Formula & Case & Functional & Remark & Result \\
\hline
otherwise hydrogen-covered InN(0001) surface & reaction AlCl3(g) + NH2* → NH(AlCl2)* + HCl(g) (exchange with a surface group; the two bonds swap partners) at a surface In atom, θ_H = 0.75 ML, neighbouring In site occupied by H, cell area 1.30 nm² & HSE06-D3(BJ)//r2SCAN+rVV10 & not checked against measurements; the surface rearranged as it relaxed & adsorption energy before reaction (negative if bound) -2.76 eV \\
Ge(110) with a single hydrogen atom chemisorbed on each first-layer germanium atom & etch step (*Ge)(*GeH)2GeI + HI(g) → (*GeH)2GeI2 + *GeH (HI breaking the Ge-Ge back bond), in-plane cell area of 1.36 nm² & r2SCAN+rVV10 & not checked against measurements & adsorption energy before reaction (negative if bound) -0.20 eV \\
Si(111) with a single bromine atom chemisorbed on each first-layer silicon atom & etch step (*Si)3SiBr + H2O(g) → (*Si)2SiBr(OH) + *SiH (H2O breaking the Si-Si back bond), in-plane cell area of 1.15 nm² & HSE06-D3(BJ)//r2SCAN+rVV10 with a CCSD(T) cluster correction & not checked against measurements & adsorption energy before reaction (negative if bound) -0.13 eV \\
unpassivated clean InP(110) surface & reaction GeH4(g) → GeH3* + H* (dissociative adsorption; GeH3 goes to the In atom and H to the P atom) at two bonded surface atoms (bare In and bare P), surface supercell of 1.47 nm² & ωB97M-V//r2SCAN+rVV10 & not checked against measurements & adsorption energy before reaction (negative if bound) -0.39 eV; reaction energy (from the separated reactants to the product) -0.46 eV; reaction energy (from the separated reactants to the product, at the best site found) -0.90 eV \\
α-cristobalite SiO$_2$ cut along the (101) plane and hydroxylated to 4.9 Q³ Si–OH groups per nm² & etch step (*NH)SiF2(CH3) + HCl(g) → *NH2 + SiClF2(CH3)(g) (HCl breaking the last Si-N back bond), in-plane cell area of 1.63 nm² & r2SCAN+rVV10 & not checked against measurements & adsorption energy before reaction (negative if bound) -0.32 eV; reaction energy (from the separated reactants to the separated products) 0.03 eV; reaction energy (from the separated reactants to the separated products, at the best site found) -0.08 eV; reaction energy (from the separated reactants to the adsorbed products, before desorption) -0.46 eV; desorption energy of the gaseous product 0.49 eV \\
TiN(111) with a complete O monolayer in place of the next N and H on 33% of the O sites & reaction O-H* + ZnEt2 → O-ZnEt* + C2H6 (first ligand exchange), surface supercell of 0.93 nm² & r2SCAN+rVV10 & not checked against measurements & adsorption energy before reaction (negative if bound) -0.78 eV; reaction energy (from the separated reactants to the separated products) -1.83 eV; reaction energy (from the separated reactants to the separated products, at the best site found) -1.89 eV; reaction energy (from the separated reactants to the adsorbed products, before desorption) -2.16 eV; desorption energy of the gaseous product 0.33 eV \\
pristine wurtzite ZnO(10$\bar{1}$0) & reaction Zr(NMe2)4 → Zr(NMe2)3* + NMe2* (dissociative adsorption), surface supercell of 1.34 nm² & HSE06-D3(BJ)//r2SCAN+rVV10 & not checked against measurements & adsorption energy before reaction (negative if bound) -3.98 eV; reaction energy (from the separated reactants to the product) -3.92 eV; reaction energy (from the separated reactants to the product, at the best site found) -4.35 eV \\
H-terminated AlN(000$\bar{1}$) & reaction GaCH3(g) + H* → GaH(CH3)* (insertion in a surface bond) at a surface N atom, fractional H surface coverage 0.75, slab supercell with 1.00 nm² surface area per side & RPBE//r2SCAN+rVV10 & not checked against measurements & adsorption energy before reaction (negative if bound) -0.43 eV; reaction energy (from the separated reactants to the product) -0.61 eV \\
Si0.5Ge0.5(100), with OH on each dimer's Si and H on its Ge, on alternate sides of the row & etch step (*Ge)2(*GeH)Si(OH) + HCl(g) → (*Ge)(*GeH)SiCl(OH) + *GeH (HCl breaking the Si-Ge back bond), at the Si that starts bonded to O at 1.66, Ge at 2.38, Ge at 2.39 and Ge at 2.46 Å, whose 2.39 Å bond breaks, 1.22 nm² cell & HSE06-D3(BJ)//r2SCAN+rVV10 & not checked against measurements; one random arrangement of the alloy & adsorption energy before reaction (negative if bound) -0.51 eV; reaction energy (from the separated reactants to the product) -0.39 eV \\
bare monoclinic ZrO2(-111) & reaction ZnEt2 → ZnEt* + Et* (dissociative adsorption), 1.33 nm² cell & HSE06-D3(BJ)//r2SCAN+rVV10 & not checked against measurements & adsorption energy before reaction (negative if bound) -1.67 eV; reaction energy (from the separated reactants to the product) -1.10 eV; reaction energy (from the separated reactants to the product, at the best site found) -1.25 eV \\
clean GaAs(001)-c(4×4)β & reaction Bi(CH3)3(g) → Bi(CH3)2* + CH3* (dissociative adsorption) at the two atoms of one dimer (bare As and bare As), the dimer is the middle one of its block, 1.28 nm² cell & HSE06-D3(BJ)//r2SCAN+rVV10 & not checked against measurements & adsorption energy before reaction (negative if bound) -0.65 eV; reaction energy (from the separated reactants to the product) -1.23 eV \\
(0001)-oriented β-Si$_3$N$_4$ capped with Cl and NH at respective areal densities of 6.0 and 6.0 per nm² & etch step (*N)2SiCl2 + HCl(g) → (*N)SiCl3 + *NH (HCl breaking the Si-N back bond; once the site has reacted with 1 HCl; the site also has a dative bond to *NH2), in-plane cell area of 1.50 nm² & HSE06-D3(BJ)//r2SCAN+rVV10 & not checked against measurements & adsorption energy before reaction (negative if bound) -0.12 eV \\
clean InAs(110) & reaction NH3(g) → NH2* + H* (dissociative adsorption; NH2 goes to the In atom and H to the As atom) at two bonded surface atoms (bare In and bare As), 1.57 nm² cell & RPBE//r2SCAN+rVV10 & not checked against measurements & adsorption energy before reaction (negative if bound) -0.62 eV; reaction energy (from the separated reactants to the product) 1.00 eV \\
clean TiO$_2$-terminated (001) surface of tetragonal SrTiO$_3$ & etch step Br2(g) → Br (on 1 O) + Br (on 1 Ti) (Br2 breaking its Br-Br bond), cell area 1.21 nm² & rev-vdW-DF2//r2SCAN+rVV10 & not checked against measurements & adsorption energy before reaction (negative if bound) -0.71 eV; reaction energy (from the separated reactants to the product) -0.61 eV \\
hydroxylated monoclinic HfO$_2$($\bar{1}$11), with 2.3 terminal OH and 2.3 bridging OH per nm² & reaction O-H* + Ge2H6 → O-GeH3* + GeH4 (first ligand exchange; GeH3 = germyl), simulation cell of area 1.31 nm² & rev-vdW-DF2//r2SCAN+rVV10 & not checked against measurements & adsorption energy before reaction (negative if bound) -0.60 eV; reaction energy (from the separated reactants to the separated products) -0.04 eV; reaction energy (from the separated reactants to the adsorbed products, before desorption) -0.36 eV; desorption energy of the gaseous product 0.32 eV \\
otherwise clean AlAs(110) surface & reaction AsH3(g) + Cl* → AsH2* + HCl(g) (exchange with a surface group; the molecule's H atom bonds to the surface group's Cl atom, and the rest of the molecule stays on the surface) at a surface Al atom, with H bonded to a neighboring As, cell area 1.36 nm² & RPBE//r2SCAN+rVV10 & not checked against measurements & adsorption energy before reaction (negative if bound) -0.38 eV; reaction energy (from the separated reactants to the separated products) 1.32 eV; reaction energy (from the separated reactants to the adsorbed products, before desorption) 1.24 eV; desorption energy of the gaseous product 0.08 eV \\